DFT results

- Ba2Ag2In (Immm): MS-PBEl (remark: doubtful: it includes the strain energy of another functional's geometry) heat of formation -0.4 eV per atom
- orthorhombic BaCuAs (Cmcm): PBEsol heat of formation -0.7 eV per atom
- cubic Nb6TlIn (Pm-3), superlattice period 1 + 1: SG4 heat of formation 0.1 eV per atom
- tetragonal Cs2Cd2PSb (P4mm): PET-OMat-S (machine-learned potential) heat of formation -0.4 eV per atom
- tetragonal TaNbGa (I4mm): RPA@r²SCAN heat of formation -0.2 eV per atom
- orthorhombic La2Ni2Sn2SiGe (Amm2), superlattice period 1 + 1: HSE06 (remark: doubtful: it includes the strain energy of another functional's geometry) heat of formation -0.8 eV per atom
- orthorhombic NiIrGe2 (Pmc2_1), superlattice period 1 + 1: optB86b-vdW heat of formation -0.3 eV per atom
- orthorhombic ZrTiTa2V4Ge4 (Pmm2), superlattice period 2 + 2: r²SCAN heat of formation -0.6 eV per atom